DFT results

gaseous SnH⁻, triplet, anion of: tin monohydride; r2SCAN-D4//ωB97X-D3(BJ) (remark: the singlet is spin-contaminated, so the true gap is probably about twice this); electronic energy of the singlet relative to the triplet: 0.20 eV
gaseous IrCp(PF3), name: (cyclopentadienyl)(trifluorophosphine)iridium; PBE0-D3(BJ)//ωB97X-D3(BJ) (remark: the singlet is spin-contaminated, so the true gap may differ much; a ground state's spin is unsure); electronic energy of the singlet relative to the triplet: 0.11 eV